First-principles data

rVV10 run on monoclinic TiSnS2Se2 in Pm, under 4 GPa pressure (remark: without LO-TO splitting) finished: highest Γ-point phonon frequency = 320 cm-1